Calculated properties

With r²SCAN, we obtain for Mg2Rh4GaSi in P4/mmm a 3p-projected electron count per Si site in the occupied bands of 2.9 and an occupied Si 3p band center relative to the Fermi level of -4.61 eV.
Calculations on K3Bi2NpTe6 in C2/m with r²SCAN+rVV10 yield a 3p-projected electron count per K site in the occupied bands of 6.0, a centroid of the occupied K 3p PDOS (E_VBM = 0) of -14.12 eV, a 6s-projected electron count per Bi site in the occupied bands of 2.0, a centroid of the occupied Bi 6s PDOS (E_VBM = 0) of -10.73 eV, a 6p-projected electron count per Bi site in the occupied bands of 2.5 and a 6d-projected electron count per Np site in the occupied bands of 1.9.
Calculations on Ca4AuGe3 in Pmm2 with r²SCAN yield a 5d-projected electron count per Au site in the occupied bands of 9.8, an occupied Au 5d band center relative to the Fermi level of -4.64 eV, a 4s-projected electron count per Ge site in the occupied bands of 1.6, an occupied Ge 4s band center relative to the Fermi level of -8.23 eV, a 4p-projected electron count per Ge site in the occupied bands of 3.7 and an occupied Ge 4p band center relative to the Fermi level of -2.17 eV.
Calculations on PdCrO4 in I41md, no. 109 with r²SCAN yield a 4d-projected electron count per Pd site in the occupied bands of 7.8, an occupied Pd 4d band center relative to the Fermi level of -4.73 eV, a 3d-projected electron count per Cr site in the occupied bands of 4.0, an occupied Cr 3d band center relative to the Fermi level of -3.43 eV, a 2p-projected electron count per O site in the occupied bands of 4.8 and an occupied O 2p band center relative to the Fermi level of -4.09 eV.